DFT results

freestanding AlN thin film with (11-20) orientation and 10 cation layers derived from the wurtzite structure (P63mc), clean slab / LDA on r2SCAN+rVV10 geometries (remark: not checked against measurements) / surface energy γ (mean of both faces): 2.58 J/m2 / total energy with respect to the bulk wurtzite structure (space group P63mc): 430.0 meV per cation / size of the vacuum-level shift from one face to the other: 0.00 eV
a free-standing (110) film of 12 cation layers cut from anatase (I41/amd) TiO2, with 1 H2O taken up on each face per 25 Å² cell / PBEsol on r2SCAN+rVV10 geometries (remark: the same calculation in r2SCAN+rVV10 missed its lab check) / surface energy γ (mean of both faces, relative to the crystal and free H2O at 0 K): 0.28 J/m2 / E_ads per H2O on the clean slab (negative if exothermic): -1.447 eV
a free-standing (110) film of 8 cation layers cut from polar orthorhombic (Pca21) HfO2, polar axis c, with 3 × (O added as a peroxide) on each face per 36 Å² cell / PBEsol on r2SCAN+rVV10 geometries (remark: not checked against measurements) / surface energy γ (mean of both faces, relative to the crystal and free O2 at 0 K): 2.11 J/m2 / E_form from bulk monoclinic P21/c and free molecular O2 at 0 K: 661.3 meV per cation / E(parent bulk) − E(monoclinic P21/c bulk): 60.0 meV per cation / adsorption energy per O atom as peroxide, relative to the bare film and O2 (negative if favorable): 0.326 eV / size of the vacuum-level shift from one face to the other: 0.40 eV
a free-standing (10-10) film of 8 cation layers cut from wurtzite (P63mc) ZnO, bare / r2SCAN+rVV10 (remark: not checked against measurements) / surface energy γ (mean of both faces): 1.29 J/m2 / total energy with respect to the bulk wurtzite structure (space group P63mc): 169.2 meV per cation / size of the vacuum-level shift from one face to the other: 0.00 eV